First-principles data

At the PBEsol+SOC level, monoclinic Al2NdLaO2Se4 (space group Cm) shows a calculated Eg of 0.00 eV.
According to HSE06, tetragonal ZnRh3Nb2 (space group P4/mmm) has a calculated Eg of 0.00 eV.